DFT results

## breakdown of CCHCHCC already adsorbed on molybdenum (110) into CHCC* and CHC*
harmonic transition-state theory on rev-vdW-DF2 results
remark: this method missed its lab check on barriers
log10(k<sub>f</sub>/s⁻¹) at 200 °C: 2.7
log10(k<sub>f</sub>/s⁻¹) at 300 °C: 4.6
log10(k<sub>f</sub>/s⁻¹) at 400 °C: 5.9
lg(k<sub>rev</sub>/s⁻¹) at 300 °C, site-normalised, unit coverages: 0.9

## elementary step CHCHCHCHC* + * → CCHCHCHC* + H* on Ru(0001)
harmonic transition-state theory on rev-vdW-DF2 results
remark: this method missed its lab check on barriers
log10(k<sub>f</sub>/s⁻¹) at 200 °C: 12.3
log10(k<sub>f</sub>/s⁻¹) at 300 °C: 12.5
log10(k<sub>f</sub>/s⁻¹) at 400 °C: 12.6
lg(k<sub>rev</sub>/s⁻¹) at 300 °C, site-normalised, unit coverages: 8.1

## the reaction Rh(CH2CHCH2)(CO)2* → Rh(CO)2* + CH2CHCH2* on Rh(111)
harmonic transition-state theory on RPBE//rev-vdW-DF2 results
remark: DFT didn't follow the whole path
log10(k<sub>f</sub>/s⁻¹) at 200 °C: 3.4
log10(k<sub>f</sub>/s⁻¹) at 300 °C: 4.9
log10(k<sub>f</sub>/s⁻¹) at 400 °C: 6.0
lg(k<sub>rev</sub>/s⁻¹) at 300 °C, site-normalised, unit coverages: 7.0
log10 of the reactive sticking probability at 300 °C: -0.2

## dissociation of adsorbed CHNH into CNH* and H* on Si-terminated t-MoSi<sub>2</sub>(112) (tetragonal)
harmonic transition-state theory on rev-vdW-DF2 results
remark: this method missed its lab check on barriers
log10(k<sub>f</sub>/s⁻¹) at 200 °C: 2.8
log10(k<sub>f</sub>/s⁻¹) at 300 °C: 4.6
log10(k<sub>f</sub>/s⁻¹) at 400 °C: 5.8
lg(k<sub>rev</sub>/s⁻¹) at 300 °C, site-normalised, unit coverages: 3.4

## conversion of the ring species cyclo[CCCH<sub>2</sub>CHCCHCH<sub>2</sub>CH]* to cyclo[CCCH<sub>2</sub>CHCCCH<sub>2</sub>CH]* with release of H* onto Ir(111)
harmonic transition-state theory on r²SCAN+rVV10//rev-vdW-DF2 results
remark: the same calculation in rev-vdW-DF2 missed its lab check on barriers
log10(k<sub>f</sub>/s⁻¹) at 200 °C: 8.6
log10(k<sub>f</sub>/s⁻¹) at 300 °C: 9.4
log10(k<sub>f</sub>/s⁻¹) at 400 °C: 10.0
lg(k<sub>rev</sub>/s⁻¹) at 300 °C, site-normalised, unit coverages: 6.3